Simulation summary

Formula	Symmetry	Method	Volume per atom [Å³ per atom]
monoclinic AlIn2N4Sc	Cm	DFT (PBE)	14.2
orthorhombic N3Sc2Y	Immm	DFT (PBEsol)	12.2